DFT results

Within r2SCAN meta-GGA, ordered Sc-for-In substitution (1 per 8 In sites) in InP [F-43m] (neutral In7ScP8 cell of symmetry F-43m, in tension along [111], other stresses relaxed) is found to have a bond distance r_In–P (bond with the largest elongation, ε_tensile = 12.5%) of 2.809 Å, a bond distance r_In–P (bond with the largest elongation, ε_tensile = 15%) of 2.903 Å, a bond distance r_In–P (bond with the largest elongation, ε_tensile = 16.8%) of 2.997 Å, a bond distance r_In–P (bond with the largest elongation, ε_tensile = 17.5%) of 3.044 Å, a bond distance r_In–P (bond with the largest elongation, ε_tensile = 18.8%) of 3.117 Å and a bond distance r_In–P (bond with the largest elongation, ε_tensile = 20%) of 3.320 Å.